Computed values

[r2SCAN+rVV10//rev-vdW-DF2] SiHCl2 adsorbate on the Si termination of TaSi2(10-12) with an existing N(CH3)2 adlayer (3.9 N(CH3)2 nm⁻²), slab area 1.53 × 10⁻¹⁴ cm² per cell (remark: the same calculation in rev-vdW-DF2 missed its lab check on clean surfaces; the layer rearranges into a higher form than its reference, and a lower one may exist; an adsorbed state may be short-lived): shift in adsorption energy vs. the clean surface (positive if weaker) = 0.78 eV
[r2SCAN+rVV10 on rev-vdW-DF2 geometries] Si(110), with one H on each top Si atom, ordered monolayer of the alkene C8H8 (Si-H* + R-CH=CH2 → Si-CH2CH2R*, R = phenyl), 3.19 molecules per nm², 2 per cell (remark: this kind of calculation missed its lab check; such changes were mostly too negative): ΔWF upon coating (vacuum-level offset, band bending not included) = -0.27 eV
[r2SCAN meta-GGA] germanium-doped cubic BN (space group F-43m), 6.25% N-site substitution, 5.3×10²¹ cm⁻³, periodically repeated neutral impurity with -43m point symmetry, at the pure host's r2SCAN lattice constants (remark: not checked against measurements; another form is close in energy, and other methods may prefer it): avg. NN bond length at the Ge atom = 1.829 angstrom, displacement of the Ge atom from its ideal lattice site = 0.00 angstrom, magnetic moment per dopant atom = 1 μ_B, mean nearest-neighbour distance at the substitution site in the pristine host = 1.563 angstrom, average relative lattice constant change expected on relaxing the supercell = 2.423 %, doping-induced linear strain coefficient β (ε = βN) = 4.56 Å^3
[harmonic transition-state theory on rev-vdW-DF2] reaction ScCp2Cl* → Sc(cyclo[CCHCHCHCH])CpCl* + H* on Al/Sc-terminated Al3Sc(111) precovered with 2.5 (Cp) per nm², slab area 2.03 × 10⁻¹⁴ cm² per cell (remark: this method missed its lab check on clean surfaces' barriers; an adsorbed state may be short-lived; the surface itself rearranges; may be too fast, as any rise to the separated fragments isn't counted): log₁₀ of the forward rate constant kf (s⁻¹) at 200 °C = 0.7, log₁₀ of the forward rate constant kf (s⁻¹) at 300 °C = 2.6, log₁₀ of the forward rate constant kf (s⁻¹) at 400 °C = 4.0
[RPBE//r2SCAN+rVV10] β-Si3N4(0001) with 6.0 NH2 and 6.0 NH per nm², reaction N-GaEt2* + NH3 + NH3 → N-GaEt(NH2)* + C2H6 + NH3 (co-reactant's ligand exchange; following N-H* + GaEt3 → N-GaEt2* + C2H6; the grafted Ga is bonded to one N and one NH2 of the surface), 1.50 nm² cell (remark: not checked against measurements; other bonds change too): energy of reaction ΔEr (reactants and products both separated) = -1.33 eV, desorption energy of the two gas-phase products = -0.49 eV
[HSE06 hybrid DFT] Mg_Ga defect near the Al2O3-on-GaN(0001) interface, 0.6 Å into the GaN from its (0001) gallium-face interface with Al2O3 (interface 1) (remark: one site in one model; shallow levels aren't counted): stable charge state at the VBM of GaN = 1 e, lowest-energy charge state with the Fermi level at the GaN CBM = -1 e
[HSE06+D3(BJ)] Hf_Mo defect near the amorphous HfO2/1L MoS2 interface, 3.0 Å into monolayer MoS2 from interface 2, site bonded to 6 S (remark: one site in one model): vertical -1 → -2 transition level above the valence band maximum of monolayer MoS2 = 1.38 eV, Franck-Condon relaxation energy in charge state -2 after the vertical transition from -1 = 0.21 eV, vertical -2 → -1 transition level above the valence band maximum of monolayer MoS2 = 1.00 eV, Franck-Condon relaxation energy in charge state -1 after the vertical transition from -2 = 0.16 eV, mass-weighted atomic displacement on charge capture or emission, ΔQ (-1/-2) = 1.3 amu^½ Å
[r2SCAN meta-GGA] monoclinic HfO2, C(O)-Nb(Hf) associate, minimum-energy configuration at every charge state (remark: not checked against measurements): V_rel (q = -1, EF = VBM) = 3.4 Å^3, relaxation volume for q = -1, EF at the CBM = 2.5 Å^3, slope of defect formation energy vs. (001) biaxial tensile strain, charge state -1, Fermi level at VBM = -31 meV/%, rate of change of formation energy with axial tensile strain, stress applied along [100] only, charge -1, electron chemical potential at the valence band maximum = -54 meV/%
[LC-ωPBE-D3(BJ)/SMD//B3LYP-D4] Ge-Ge bond cleavage in Ge(GeH3)(OH)2-GeH3 (a cluster model of germanium) by OH⁻ in aqueous solution, extra explicit waters: 4, etchant: 1 M, mechanism: associative (remark: this method missed its lab check; ωB97M-V's barriers for Ge and SiGe are far above those from measured etch rates): overall free-energy barrier ΔG‡ (25 °C, largest climb from the reactants or any earlier minimum) = 78.6 kJ mol⁻¹, log10 of the reaction rate per bond in 1/s from the Eyring equation at 25 °C with 1 M etchant = -1.0
[r2SCAN+rVV10] Ru(EtCp)2 adsorbed on bare Ge(100), with buckled dimers (p(2×2)), molecularly adsorbed at 0.78 per nm² (remark: partly dissociated, with a bond stretched by over 18%): adsorbate net charge from Bader analysis = -0.20 e, VL shift upon adsorption = -1.21 eV
[r2SCAN meta-GGA] amorphous In-Ga-Zn oxide (In:Ga:Zn = 1:3:6), O atom (bonded to 2 Ga and 1 Zn; 3.13 Å from the defect) at an O vacancy holding one H (charge -1; as H on metal; the missing O was bonded to 1 Ga and 3 Zn; nearest metals Zn at 1.7 Å, Ga at 1.8 Å, Zn at 2.1 Å, Zn at 2.1 Å and Ga at 3.4 Å) (remark: not checked against measurements; a learned potential made the glass; it may ionize in a larger cell; metals trap two of the electrons, and in HSE06 such forms are almost never as stable as charge +1; without the cell's charged background, about 0.2 eV higher per unit of positive charge; with the core hole its sign may differ): initial-state contribution to the O 1s binding energy shift from the average over O atoms in the defect-free film = 0.14 eV, O 1s binding energy shift without final-state effects, relative to the same atom in the absence of the defect = -0.31 eV
[r2SCAN + T-matrix and Boltzmann transport] zinc blende BP, Mo(B), charge state q = 0, spin S = 1/2, defect density 1×10²⁰ cm⁻³ (remark: this method missed its lab check; leaves out scattering by the defect's spin or reorientation; rough, as its electronic state depends on the k-points): mean phonon-defect scattering rate τ⁻¹ at 1.5 THz from the force-constant perturbation VK alone = 0.14 ns⁻¹, mean phonon-defect scattering rate τ⁻¹ at 2 THz from the force-constant perturbation VK alone = 0.46 ns⁻¹, mean phonon-defect scattering rate τ⁻¹ at 3 THz from the force-constant perturbation VK alone = 2.4 ns⁻¹, mean phonon-defect scattering rate τ⁻¹ at 4 THz from the force-constant perturbation VK alone = 8.9 ns⁻¹, mean phonon-defect scattering rate τ⁻¹ at 6 THz from the force-constant perturbation VK alone = 210 ns⁻¹, mean phonon-defect scattering rate τ⁻¹ at 8 THz from the force-constant perturbation VK alone = 170 ns⁻¹